First-principles data

Crystal, Functional, Remark, "Standard deviation over sites of the reaction energy of filling the O vacancy (from ½Cl2, charge 0 when empty and +1 when filled, Fermi level at the conduction band minimum) [eV]", "Standard deviation over sites of the reaction energy of filling the O vacancy (from ½Cl2, charge +2 when empty and +1 when filled, Fermi level at the conduction band minimum) [eV]"
Cl_O defect in a-In-Zn-O (In/Zn = 1/2), HSE06 (relaxed in HSE06), a learned potential made the glass; not checked against measurements; the sites that gave a value needn't be typical, 0.41, 0.95